DFT results

Q: What does r²SCAN give for Ge [P43212]?
A: The calculated E_g is 0.71 eV.

Q: What does PBEsol give for Zn2SSe [R-3m]?
A: The N(E) within ~0.2 eV of E_F is 0.200 states/eV per atom.

Q: What does PET-MAD-S 1.6 (machine-learned potential) give for Hf2MoN3 [P-3m1, No. 164]?
A: The elastic tensor component C44 is 173.9 GPa, the Poisson's ratio (Hill) is 0.326, the speed of sound (longitudinal, polycrystalline) is 5.493 km s⁻¹, the shear sound speed (polycrystalline) is 2.792 km s⁻¹ and the θ_D from the mean sound velocity is 417.1 K.

Task: estimate the GFN1-xTB (tight binding) result for AgCuCl2 [P3m1, No. 156] (+1.2% biaxial strain in the (0001) plane).
Answer: calculated E_g 1.74 eV

Q: What does PBEsol give for YBa2Cu3O7 [Pmmm] (-4.5% biaxial strain in the (010) plane) (remark: doubtful)?
A: The total energy per atom referenced to zero strain is 38.30 meV per atom.

Task: estimate the r²SCAN result for Mn2Zn2Ta2O9 [P-3c1, No. 165].
Answer: max. atomic spin moment m_s 4.510 μ_B

Task: estimate the PBEsol result for ordered Ge1.5Si1.5N4 [Pm, No. 6] (-0.5% biaxial strain in the (100) plane).
Answer: cell volume per atom 11.3 Å3/atom

Q: What does PBEsol give for BaSrHf2O6 [Pmm2, No. 25] (+2% biaxial strain in the (100) plane)?
A: The electron band mass is 0.52 m_e.